{"compound": "LaZr3", "space_group": "P-6m2", "method": "PET-OMat-S (machine-learned potential)", "remark": "without LO-TO splitting", "highest zone-center phonon frequency [cm⁻¹]": 159}
{"compound": "Hg6S3Se2Te", "space_group": "P-4m2", "method": "PBEsol", "remark": "without LO-TO splitting", "highest zone-center phonon frequency [cm⁻¹]": 238}
{"compound": "MgPtAl5", "space_group": "P4/mmm", "method": "MACE-MPA-0 (machine-learned potential)", "remark": "without LO-TO splitting", "highest zone-center phonon frequency [cm⁻¹]": 311}
{"compound": "GaOSc3", "space_group": "Pm-3m", "method": "r2SCAN", "remark": "without LO-TO splitting", "highest zone-center phonon frequency [cm⁻¹]": 522}